crystal & system & method & remark & mean Z*$_{aa}$(Ta) [e] & mean Born effective charge Z*$_{bb}$ of Ta [e] & Born effective charge along c averaged over all Ta ions [e] & mean Z*$_{aa}$(O) [e] & mean Born effective charge Z*$_{bb}$ of O [e] & Born effective charge along c averaged over all O ions [e] \\
\hline
TiO$_{2}$ in the rutile structure with Ti partially replaced by In and Ta (1 and 1, respectively, in 16 formula units) & lowest-energy configuration found, relaxed to zero stress, space group Cm, parent rutile axes with a ≤ b & PBEsol on r²SCAN+rVV10 geometries & not checked against measurements; the rutile cell can't hold a distortion that may lower it & 7.35 & 7.35 & 8.63 & -3.03 & -3.03 & -3.66 \\